Simulation summary

crystal	case	method	remark	result
amorphous In-Zn oxide (In:Zn = 1:5)	In atom (bonded to 5 O; to 6 O without the defect; 2.50 Å from the defect) at an O vacancy holding one H (charge +1; as H on metal; the missing O was bonded to 2 In and 1 Zn; nearest metals Zn at 2.0 Å, In at 2.1 Å, In at 2.5 Å, Zn at 2.8 Å and Zn at 3.2 Å)	LAK on r2SCAN geometries	such values missed their lab check, which had only other elements; a learned potential made the glass	nuclear quadrupole interaction constant C_Q(¹¹⁵In) 211 MHz
amorphous Ga-Zn oxide (Ga:Zn = 1:5)	Zn atom (bonded to 4 O; 3.63 Å from the defect) at an O vacancy holding one H (charge +1; as H on metal; the missing O was bonded to 1 Ga and 3 Zn; nearest metals Ga at 1.7 Å, Zn at 2.0 Å, Zn at 2.3 Å, Zn at 2.4 Å and Zn at 3.4 Å)	r2SCAN	such values missed their lab check; a learned potential made the glass	C_Q(⁶⁷Zn) 21.6 MHz; EFG asymmetry parameter η 0.28
SiO₂/Si₀.₂₅Ge₀.₇₅(001) with the substrate at its relaxed lattice constant	Ge atom (bonded to 2 Si at 2.45 to 2.46 Å and 1 Ge at 2.54 Å; 0.0 Å from the defect's centre; 0.7 Å into the Si0.25Ge0.75 from the interface) at a Ge dangling bond (backed by two Si and one Ge) (charge -1; 0.7 Å into the Si0.25Ge0.75 from the interface) in a stack	r2SCAN ΔSCF on HSE06 geometries	atoms' shifts narrowly missed their lab check; one small model of the interface; the alloy is an ordered stand-in	ΔBE (Ge 2p, same atom, with defect minus without) -1.40 eV
reaction Al(hfac)(CH3)2* → Al(CH3)2* + hfac* on Al/Cu-terminated θ-CuAl2(101)	hfac: hexafluoroacetylacetonate	harmonic transition-state theory on RPBE//rev-vdW-DF2	no saddle, and the path may rise further	log10 of the reaction probability per gas-surface collision at 300 °C -13.8
clean monoclinic HfO₂(1̄11) slab	surface O atom (bonded to 2 Hf, and to Si of the adsorbate; 0.1 Å above the adsorbate-free surface's top heavy atom) beside reacted SiI4 (split into I3Si (on Hf and O) and I (on Hf)), coverage 0.76 per nm²	r2SCAN on r2SCAN+rVV10 geometries	other products may be lower	Q_Bader of O (ground state) -1.52 e; Bader charge of O with the core hole (hole charge included) -0.90 e
α-alumina	Ca(Al)–N(O), charge +1, spin 1/2, about C1 symmetry, nucleus: Al with 6 O at 1.80 to 2.03 Å, 3.47 Å from the atom with the most spin	r2SCAN on HSE06 geometries	this charge is never the stable one; the isotropic part lacks core polarization	a_iso(²⁷Al) -5.08 MHz; ²⁷Al anisotropic hyperfine constant b (A∥ = a + 2b) 1.19 MHz
layered hexagonal (held flat) ZnO with Ca on 8.33% of the cation sites	clamped to the wurtzite phase's (0001) plane at -1% biaxial strain, one quasi-random Zn44Ca4O48 cell	HSE06 on r2SCAN+rVV10 geometries	not checked against measurements	energy relative to the wz film 330.2 meV per formula unit
gas-phase reaction HfCpCl3 + Si(NH2)(OSiH3)3 → Hf(NHSi(OSiH3)3)CpCl2 + HCl	second reactant: a molecular model of an amino group on oxide; surface modeled: silicon oxynitride	ωB97M-V//ωB97X-D3(BJ)	another of the model's groups binds in the highest saddle, which may lie too low	Eckart tunnelling correction κ for the highest-energy TS at 100 °C 1; Eckart tunnelling correction κ for the highest-energy TS at 200 °C 1; Eckart tunnelling correction κ for the highest-energy TS at 300 °C 1; Eckart tunnelling correction κ for the highest-energy TS at 400 °C 1